Computed values

Task: estimate the r2SCAN with semicore states result for an In atom (bonded to 6 O at 2.06 to 2.45 Å) (the higher in coupling of 2 such) in amorphous InGaZnO_x (In/Ga/Zn molar ratio 2/2/1) (non-defective cell, melt-quench realization 6) (remark: such values missed their lab check, which had only other elements; a learned potential made the glass).
Answer: quadrupole coupling constant C_Q of ¹¹⁵In 364 MHz

Task: estimate the r2SCAN molecular dynamics result for one impact of a neutral 25 eV Ar atom on clean W(110) surface (θ_i = 0° from the normal, aim point 0.1 Å off the center of the widest top-layer gap, impact parameter b = 1.57 Å (top W) and 1.73 Å (top W), T_slab = 0 K, depth = 0 at the topmost host atom, positive downward) (remark: one trajectory, not a mean).
Answer: change in potential energy ΔU at t = 57.6 fs 10.31 eV, change in potential energy ΔU at t = 76.3 fs 11.27 eV, change in potential energy ΔU at t = 90.8 fs 12.36 eV, change in potential energy ΔU at t = 117.9 fs 12.60 eV, change in potential energy ΔU at t = 131.3 fs 14.12 eV and change in potential energy ΔU at t = 171.4 fs 13.94 eV

Q: What does PBEsol give for Ce-doped antipolar orthorhombic Pbca Hf₀.₅Zr₀.₅O₂ with 6.25% of the cation sites occupied by Ce (polar-phase (111) in-plane lattice, ε_∥ = +3%, this phase in its lowest-energy epitaxial orientation, single quasirandom Hf₁₅Zr₁₅Ce₂O₆₄ supercell) (remark: not checked against measurements)?
A: The shortest lattice parameter of the pseudocubic cell is 5.115 Å, the intermediate pseudocubic lattice parameter is 5.137 Å and the pseudocubic long-axis length is 5.310 Å.

Q: What does r2SCAN give for interstitial O at the Σ5 (310)[001] symmetric tilt grain boundary in RhAl with the CsCl structure (solute concentration at the boundary of 1 atom/0.84 nm²) (remark: not checked against measurements)?
A: The effect of solute on work of separation, per solute atom, Rice-Wang (positive = cohesion-enhancing, negative = embrittling), without solute rearrangement to other surface sites is -0.44 eV, the work of separation with solute minus that without, per area (solute not moved to another surface site after cleavage) is -0.08 J/m2 and the interstitial-solute surface segregation energy, bulk RhAl reference, as-cleaved solute position (negative for favorable segregation) is -3.44 eV.

Q: What does harmonic transition-state theory on optB88-vdW//rev-vdW-DF2 give for the reaction C2H2* → 2 CH* on Si/Ti-terminated Ti5Si3(0001) (remark: the same calculation in rev-vdW-DF2 missed its lab check on barriers; the program warned about an electronic state; the saddle has no imaginary mode on a rigid slab; the barrier may be too low, as DFT didn't follow the whole path)?
A: The log10(k_f/s⁻¹) at 200 °C is -4.7, the log10(k_f/s⁻¹) at 300 °C is -1.5, the log10(k_f/s⁻¹) at 400 °C is 0.8 and the log10 of the backward rate constant in site⁻¹ s⁻¹ at 300 °C and unit coverages is 0.3.

Q: What does HSE06 + Boltzmann transport with a constant mean free path give for ZrBi2 [Pnnm] (r2SCAN structure, axes c < a < b) (remark: the same calculation in r2SCAN missed its lab check; without dispersion, so weakly bound layers or chains may lie too far apart; the mean Hall coefficient's sign depends on the scattering that is assumed; so anisotropic that a polycrystal's value can lie far from the mean)?
A: The weak-field ordinary Hall coefficient at 295 K with the magnetic field along the a axis is 46.0 ×10⁻¹⁰ m³/C, the weak-field ordinary Hall coefficient at 295 K with the magnetic field along the b axis is 11.0 ×10⁻¹⁰ m³/C, the low-field ordinary R_H (295 K, H ∥ c) is -4.40 ×10⁻¹⁰ m³/C and the orientationally averaged weak-field ordinary Hall coefficient at 295 K is 17.5 ×10⁻¹⁰ m³/C.

Q: What does transition-state theory on rev-vdW-DF2 on r2SCAN+rVV10 geometries give for one HF molecule in amorphous SiO2 of low density (remark: not checked against measurements; the glass is a bond-switching model; uncertain by an order of magnitude or more; a real film may be far more permeable; in some cells one of the path's saddles is unconfirmed, so the barrier may be too low, or a lower path may be missing)?
A: The log10 P (P in mol m⁻¹ s⁻¹ Pa⁻¹, dilute gas, 200 °C, median of 5 cells) is -12.9, the log10 P (P in mol m⁻¹ s⁻¹ Pa⁻¹, dilute gas, 400 °C, median of 5 cells) is -13.2 and the log10 P (P in mol m⁻¹ s⁻¹ Pa⁻¹, dilute gas, 900 °C, median of 5 cells) is -13.4.

Task: estimate the HISS result for interstitial H near the interface of amorphous HfO2 on amorphous SiO2 (5.5 Å into the amorphous HfO2 from interface 2, bonded to 1 O at charge +2, bonded to 3 Hf at charge -1) (remark: one site in one model; the H stays a proton, with its electrons on the stack's own atoms; the same calculation in HSE06 missed its lab check).
Answer: U_eff = E(q+1) + E(q−1) − 2E(q) at q = 0 -2.67 eV

Q: What does PBEsol give for the band of the Si-H stretch of SiH bonded to three Si (one mode per cell) at the reacting site after the step GeH4(g) → GeH3* + H* (at neighbouring atoms of two dimers in one row (bare Si and bare Ge)) on Si(001)-2×1 surface without adsorbates (supercell cross-section 2.4 nm²) (remark: the product may have lower forms)?
A: The average interatomic distance in the bonds that stretch is 1.510 Å.

Task: estimate the r2SCAN+rVV10//rev-vdW-DF2 result for the surface reaction MoCl* + H* → Mo* + HCl* on the Si-terminated Mo₃Si(110) surface (remark: this method puts whole depositions too far uphill).
Answer: Δ_rE for separately adsorbed species 1.90 eV

Task: estimate the r2SCAN+rVV10 result for the 8-formula-unit anatase TiO₂ cell containing 1 Be_Ti and 1 oxygen vacancy (V_O) (lowest-energy config. found, stress σ = 0, s.g. P1, ideal anatase axes a ≤ b) (remark: this method missed its lab check).
Answer: wavenumber of the soft transverse optical phonon polarised along a 291 1/cm, soft-mode frequency along the b axis 210 1/cm, soft-mode frequency (E ∥ c) 424 1/cm, Δε_soft/ε_ion along a 0.13, relative weight of the soft mode in the phonon part of the permittivity (E ∥ b) 0.11 and soft-mode share of the c-axis lattice permittivity 0.24

Task: estimate the RPBE at r2SCAN's lattice result for the C self-interstitial neighboring the C self-interstitial (Cᵢ–Cᵢ) in 4H-SiC (4H polytype, charge 0, Cs symmetry, local vibrational mode: the highest of 7, shared by the defect's C and C).
Answer: harmonic frequency 1577 1/cm

Q: What does r2SCAN give for an O atom (bonded to 3 In; 2.56 Å from the defect) at interstitial H (charge -1; as a hydroxyl; nearest metals In at 2.4 Å, In at 2.5 Å, In at 2.8 Å, In at 2.9 Å and In at 2.9 Å) in amorphous InGaZnO_x (In/Ga/Zn molar ratio 4/1/1) (remark: such values missed their lab check; a learned potential made the glass; it may ionize in a larger cell; metals trap two of the electrons, and in HSE06 such forms are almost never as stable as charge +1; includes a lasting rearrangement of the glass)?
A: The NQCC C_Q for ¹⁷O is 4.46 MHz and the asymmetry parameter η of the electric field gradient tensor is 0.66.

Task: estimate the r2SCAN+rVV10 result for a freestanding (011)-oriented ZrO₂ thin film 8 cation layers thick, cut from the ferroelectric orthorhombic Pca2_1 phase (polar axis ∥ c, biaxial strain ε = -3%, uncapped, P+ and P− faces as in the as-cut film) (remark: not checked against measurements; the film left that phase as it relaxed, and what it became depends on the search).
Answer: effective coordination number CN_eff for cation plane 1, starting from the surface with positive polarization charge 5.8, effective coordination number CN_eff for cation plane 2, starting from the surface with positive polarization charge 6.7, effective coordination number CN_eff for cation plane 3, starting from the surface with positive polarization charge 6.5, effective coordination number CN_eff for cation plane 4, starting from the surface with positive polarization charge 6.6, effective coordination number CN_eff for cation plane 5, starting from the surface with positive polarization charge 6.6 and effective coordination number CN_eff for cation plane 6, starting from the surface with positive polarization charge 6.5

Task: estimate the HSE06 + Boltzmann transport with a constant mean free path result for CaCo₂Si₂ [#139] (r2SCAN-optimized geometry) (remark: the same calculation in r2SCAN missed its lab check).
Answer: weak-field ordinary Hall coefficient at 295 K with the magnetic field along the a axis 1.70 ×10⁻¹⁰ m³/C, low-field ordinary R_H (295 K, H ∥ c) -2.23 ×10⁻¹⁰ m³/C and orientationally averaged weak-field ordinary Hall coefficient at 295 K 0.386 ×10⁻¹⁰ m³/C

Task: estimate the ωB97M-V//ωB97X-D3(BJ) result for the dissociative (e,2e) reaction of gas-phase PI₂ leading to neutral PI and the I⁺ ion (remark: not checked against measurements).
Answer: thermochemical reaction threshold ΔE(0 K) 12.30 eV

Task: estimate the r2SCAN result for an O vacancy near the interface of amorphous Al2O3 on amorphous In3GaZn2O8 (2.1 Å into the amorphous Al2O3 from interface 2, total charge +2, reaction: H in the O vacancy + H on a nearby anion → the vacancy + H2) (remark: one path at one site in one model; the reactants have a lower arrangement; not checked against measurements).
Answer: E_TS − E_IS 0.70 eV and reaction energy ΔE_r (E_FS − E_IS) 0.10 eV

Task: estimate the r2SCAN result for P on Ir's site in Ir [Fm-3m].
Answer: point-defect relaxation volume from a 216-site supercell calculation 0.1 Å³, minimum interatomic distance between the defect atom and Ir 2.43 Å, off-centre displacement of the P defect atom from its site 0.43 Å and Bader charge on the P point-defect atom 0.18 e

Task: estimate the vdW-DF2 result for BuSH adsorbed on bare cubic TaN(100), distorted (0.65 intact molecules per nm²) (remark: the thin slab distorts; the surface is metastable, as it has a lower form).
Answer: shortest bond length between an S atom of the adsorbate and an Ta atom of the surface 2.75 Å

Q: What does rev-vdW-DF2//r2SCAN+rVV10 give for the reaction pyridine → C5H5N* (in which its C bonds to the surface's O) on disordered RuO2 layer on Ru(0001), with 3.8 OH per nm² (a model of ruthenium's native oxide) (1.57 nm² cell) (remark: r2SCAN+rVV10 missed its lab check on barriers; a higher saddle may lie on the way; includes a rearrangement of the surface; its electronic state is in doubt; one patch of a glass that a learned potential made)?
A: The E_TS − E_IS, with the adsorbed state as initial state (IS) is 1.93 eV.

Task: estimate the r2SCAN on r2SCAN+rVV10 geometries result for the reaction Al-O + H2O → Al-OH + H-O of one molecule with one Al-O bond in amorphous Al2O3 (at one 1.83 Å bond picked for a low transition state and for a low product, with the attacked Al bonded to 5 O, and the leaving O to 3 Al at angles of 118° and 148° to the bond) (remark: the same calculation in r2SCAN+rVV10 missed its lab check on reaction energies; a learned potential made the glass; other bonds change too; the search is unsure in glasses with a metal; includes a lasting rearrangement of the glass).
Answer: energy of reaction from the separated gas molecule and glass, negative when energetically favored -0.72 eV

Q: What does LAK ΔSCF on r2SCAN geometries give for an O atom (neighbours Zn at 1.92 Å (which has 4 O), Ga at 1.95 Å (5 O), In at 2.19 Å (5 O), In at 2.22 Å (6 O)) in amorphous InGaZnO_x (In/Ga/Zn molar ratio 1/2/1) (non-defective cell, melt-quench realization 3) (remark: not checked against measurements; a learned potential made the glass)?
A: The O 1s binding energy relative to the average for oxygen in the defect-free film is -0.39 eV.

Q: What does HSE06-D3//r2SCAN+rVV10 give for N2 adsorbed on chlorinated monoclinic HfO2(-111), with 2.3 terminal Cl and 6.9 bridging Cl per nm² (coverage 0.76 per nm², intact) (remark: not checked against measurements)?
A: The adsorption energy E_ads (negative = exothermic) is -0.15 eV.

Task: estimate the r2SCAN+rVV10//rev-vdW-DF2 result for the reaction CH3C(CH)(O)C(CH)CH2* → CH3C(O)C(CH)CH2* + CH* on Ru(10-11) (remark: the same calculation in rev-vdW-DF2 missed its lab check).
Answer: energy barrier for the surface reaction from the adsorbed initial state 0.53 eV